First-principles data

compound & symmetry & system & functional & remark & enthalpy relative to the C2/m structure [meV/atom] \\
\hline
InS & P63/mmc, hexagonal & at 1.5 GPa & r²SCAN+rVV10 & doubtful: it includes the strain energy of another functional's geometry & 302.5 \\